DFT results

According to r2SCAN molecular dynamics, the recoil ejection of F from the surface of initially clean Al(100) with 3.1 F atoms added per nm² (single trajectory, topmost F bonded to 1 surface Al atom and given 8.192 eV of kinetic energy along the outward normal, 1.27 nm² supercell, T = 0 K) has a potential energy change at 6.17 fs of 1.87 eV, a potential energy change at 13.57 fs of 3.83 eV, a potential energy change at 21.19 fs of 4.96 eV, a potential energy change at 32.42 fs of 5.81 eV, a potential energy change at 45.57 fs of 6.34 eV and a potential energy change at 57.59 fs of 6.44 eV.
At the HSE06 hybrid DFT level, interstitial Rh in 4H-silicon carbide [P6_3mc] (4H polytype, charge 0, spin 1/2, about C1 symmetry, nucleus: Rh with 4 C at 1.96 to 2.21 Å and 6 Si at 2.14 to 2.57 Å, part of the defect, 1.96 Å from the atom with the most spin) (remark: transition-metal guests' couplings missed their lab check; the orbital term is left out, and may be large) shows a ¹⁰³Rh isotropic hyperfine parameter a of 22.9 MHz and an anisotropic ¹⁰³Rh hyperfine constant b (A∥ = a + 2b) of 9.84 MHz.
According to r2SCAN ΔSCF on HSE06 geometries, a Si atom (bonded to 1 P at 2.33 Å and 3 Si at 2.35 to 2.37 Å; bonded to the added P; 1.8 Å into the Si from the Si/SiO2 interface at the channel's lower face) at a Si dangling bond (backed by two Si and one O) with P in place of the Si (charge 0; 0.3 Å into the Si from the Si/SiO2 interface at the channel's lower face) in a stack of La-doped HfO2/SiO2 on Si(001) (remark: atoms' shifts narrowly missed their lab check; one small model of the interface; the frozen core made Si's shifts 12% too large in test molecules) has a Si 2p binding energy shift with respect to the average in the interior of defect-free silicon of 0.03 eV.
At the PBE0-D3(BJ)/SMD//B3LYP-D4 level, the solution-phase Si-Si bond oxidation of Si(SiH3)(OH)2-SiH3 (Si cluster model, oxidizer: H2O2, solvent: water) (multistep oxidation, 1 extra explicit water, 1 M etchant) (remark: this method missed its lab check) shows a maximum Gibbs energy rise from the reactants or any minimum to a later transition state at 25 °C of 106.3 kJ/mol and a log10 of the reaction rate per bond in 1/s from the Eyring equation at 25 °C with 1 M etchant of -5.8.
According to r2SCAN molecular dynamics, the recoil ejection of SiHO2 from the surface of Si0.5Ge0.5(100)-(2×1), with one H on each dimer atom, then modified (added O: 6.5 per nm²) (kick along the outward normal to the group SiHO2 as a whole with ligands that it shared with its neighbours, which has 1 Si-O, 1 O-Ge and 1 O-Si bonds to the surface and whose Si lies 1.21 Å below the highest atom, 1.22 nm² cell at 0 K, one trajectory after a recoil of 16.16 eV) has a restoring force on SiHO2 at 85.15 fs of 0.58 eV/Å and a restoring force on SiHO2 at 104.65 fs of 0.21 eV/Å.
At the PBEsol ΔSCF on r2SCAN+rVV10 geometries level, a Mo atom (in C8H24MoN4; bonded to 4 N, and to 2 O of the surface) of reacted Mo(NMe2)4 (inserted into a surface Si-O bond) on amorphous SiO2 with 4.1 F atoms/nm² (coverage = 0.69/nm2) (remark: not checked against measurements; one small patch, and a learned potential made the glass; the surface is metastable, as it has a lower form; other products may be lower; less sure for a transition metal in a compound) shows a core-level Mo 3d5/2 binding-energy shift (relative to Mo bonded to 4 N in gaseous Mo(NMe2)4) of 0.58 eV.
At the r2SCAN on HSE06 geometries level, Al on Hf's site next to Al on Hf's site in HfZrO4 [Pc] (polar orthorhombic phase, Hf and Zr in alternate (001) planes, charge -1, spin 1/2, about C1 symmetry, nucleus: Zr with 7 O at 2.03 to 2.33 Å, 2.22 Å from the atom with the most spin) (remark: this charge is never the stable one; the isotropic part is numerically unsure by about 3 MHz; the isotropic part lacks core polarization; in a test radical the isotropic part was over 25% off the all-electron value) shows an isotropic hyperfine parameter a for zirconium-91 of 5.05 MHz.
According to r2SCAN meta-GGA, Ge replacing La in hexagonal lanthana [P-3m1] (net charge -3 e) (remark: such values missed their lab check) has an initial-state shift in O 1s core-electron binding energy (ΔCEBE) from its perfect-crystal value, for a single atom 3.7 Å from the defect center of -0.26 eV.